Calculated properties

* Be<sub>3</sub>Te<sub>2</sub>I<sub>2</sub> (P-4m2): r2SCAN+rVV10 formation energy -0.53 eV per atom